Simulation summary

crystal; symmetry; case; theory; remark; 295 K ordinary Hall coeff. (low field, avg. over directions, − for electrons, + for holes) [×10⁻¹⁰ m³/C]
SrCu2Sn2; C2/m; r2SCAN structure, axes b < c < a; r²SCAN + Boltzmann transport with a constant mean free path; this method missed its lab check; 2.25